## pristine β-Ga2O3(010), surface O atom (bonded to 2 Ga, and to Ga of the adsorbate; level with the adsorbate-free surface's top heavy atom) beside reacted GaMe3 (split into C2H6Ga (on O) and CH3 (on Ga)), coverage = 0.73/nm2
r²SCAN+rVV10 results
remark: the surface is metastable, as it has a lower form; other products may be lower
smallest bond length d(O–Ga): 1.87 Å
maximum O–Ga bond length: 1.91 Å
O(surface)-Ga(adsorbate) bond distance: 1.92 Å